Simulation summary

With DFT-r2SCAN, we obtain for LiSiBO4 in I-4, tetragonal a D_calc of 2.77 g/cm3, a decomposition energy (negative if stable) of -8 meV per atom and a cohesive energy of 6.17 eV atom⁻¹.
With DFT-r2SCAN, we obtain for Cu: the Cu(100) surface with 1 Cu and 2 Si added, structure f45df7 an E_rel (start = 0) of -0.19 eV.